First-principles data

HfSnTe2Se2 [C2, monoclinic] by PW91 => average volume per atom 38 Å^3/atom
barium strontium hafnium oxide (BaSrHf2O6) [P4/mmm, tetragonal] by GLLB-SC (remark: doubtful) => hole effective mass (harmonic mean over directions) 1.504 m_0